First-principles data

Formula, Case, Theory, Remark, Result
amorphous 2:1:2 indium-gallium-zinc oxide, "O atom (bonded to 3 In and 1 Ga; 2.83 Å from the defect) at an O vacancy (charge +2; the missing O was bonded to 2 In, 1 Ga and 1 Zn; nearest metals Ga at 1.6 Å, Zn at 2.1 Å, In at 2.6 Å, In at 2.8 Å and Zn at 3.4 Å)", HSE06 on r2SCAN geometries, such values missed their lab check; a learned potential made the glass, ¹⁷O C_Q -1.01 MHz
crystalline InGaZnO4 (R3m) containing 4.9×10²⁰ cm⁻³ of substitutional F on 1% of the O positions, "Ga and Zn in separate layers, periodic neutral dopants, site beside 1 Ga and 3 Zn, undoped r2SCAN lattice, site symmetry 3m, no SOC", r²SCAN, "the same calculation in HSE06 missed its lab check; another form is close in energy, and other methods may prefer it", band-filling shift of the absorption edge for as many electrons in the rigid bands of the dopant-free host 0.794 eV; optical effective mass m*_opt from rigidly filling the undoped host's conduction band with as many electrons 0.354 m_e; unscreened Drude plasma frequency of the pure host with equivalent rigid-band electron doping 1.38 eV
β-Si3N4(0001) with 6.0 NH2/nm² and 6.0 NH/nm², "band of the Mo-N stretch of N bonded to Mo and Si (mixed with the Si-N stretch of N bonded to Mo and Si; twist of NH2 bonded to two Si; one mode per cell) at the reacting site before the step N-MoF5* + N2H4 → N-MoF4(NHNH2)* + HF (earlier: MoF6 binds at N-H and loses F as HF; one surface proton had also moved), lateral cell size 1.5 nm²", GGA-PBEsol, -, average interatomic distance in the bonds that stretch 1.784 Å
hydrogen diffusion along the Σ5 (210)[001] symmetric tilt grain boundary in fcc copper, -, r²SCAN, this method missed its lab check, "activation energy for diffusion along [001] (including any defect formation energy) 0.17 eV; activation energy for diffusion along [1-20] (including any defect formation energy) 0.35 eV; activation energy in the easiest direction minus the bulk value -0.19 eV; lowest grain-boundary diffusion activation energy relative to bulk, including the segregation energy -0.46 eV"